HSE06 on r2SCAN geometries gives an O atom (bonded to 2 In and 1 Ga; 3.40 Å from the defect) at interstitial H (charge -1; as H on metal; nearest metals In at 1.8 Å, In at 2.1 Å, Ga at 3.3 Å, Zn at 3.4 Å and In at 3.6 Å) in amorphous In-Ga-Zn-O (In:Ga:Zn = 2:2:1) (remark: such values missed their lab check; a learned potential made the glass; usually not the lowest form at this charge) a ¹⁷O QCC (C_Q) of 5.88 MHz.
ωB97M-V//r2SCAN+rVV10 predicts that the reaction ZnCl2(CH3CN)* + 2 H* (on O) → Zn vacancy holding 2 H + ZnCl2(CH3CN)(g) at a top Zn atom (originally bonded to 3 O) on clean wurtzite ZnO(10-10) surface (1.34 nm² surface cell) (remark: not checked against measurements; a state may be metastable) has a ΔE_des of the etch product of 3.20 eV.
LAK ΔSCF on r2SCAN geometries predicts that a Ta atom (bonded to 5 N at 2.13 to 2.26 Å; in the electrode's outer plane) in a stack of non-crystalline HfO2 confined between the (001) faces of two TaN electrodes (remark: atoms' shifts narrowly missed their lab check; one small model of the interface) has a Ta 4f binding energy relative to gas-phase TaF5 (solid referenced to the Fermi level, gas to the vacuum level) of -11.87 eV and a Ta 4f CLS vs. mean BE inside the electrode of -0.21 eV.
r2SCAN predicts that Mg-substituted ZnO in the layered hexagonal phase, kept flat, with Mg at 16.7% cation-site occupancy (stress-free, Zn40Mg8O48 SQS supercell, one configuration) (remark: the same calculation in HSE06 missed its lab check) has a calculated E_gap (counting any defect levels) of 1.70 eV.
r2SCAN+rVV10 on r2SCAN geometries gives Ga interstitial in carbon-doped oxide (SiCOH) with CH3:Si = 2:3 (q = +2, EF = Eg/2 above the VBM, average of the lowest-energy sites of all cells) (remark: not checked against measurements; the glass is a bond-switching model) an incorporation energy with respect to bulk Ga of 4.63 eV and a solution energy (atomic Ga reference) of 1.60 eV.
r2SCAN+rVV10 predicts that the etch step (*Si)3Si• + SF4(g) → (*Si)3SiF + SF3(g) (the dangling bond taking F from SF4) on Si(111) with a full layer of F, one on each top Si atom (1.15 nm² surface cell) has a length of the Si–F bond formed in the reaction, in the product geometry of 1.60 Å.
r2SCAN gives interstitial F segregated to the B20 CoSi(001)/TiN(111) interface with N termination of the TiN (areal solute density 1/1.15 nm⁻², commensurate 6:15 surface cells, θ = 0°, ε(TiN) = 1.5%, -2.4%) (remark: not checked against measurements; an idealized interface, with no sites tried inside the TiN; may not be fully relaxed; the host has moments that may be an artifact; the interface was relaxed in a higher electronic state) a surface segregation energy of an interstitial solute from bulk CoSi onto the TiN fracture surface (< 0 when bound) of -7.55 eV.
r2SCAN gives the Σ41 (443)[1-10] symmetric tilt grain boundary in CsCl-type IrAl (remark: not checked against measurements; may depend on the cell's size) a work of separation of 3.73 J/m2.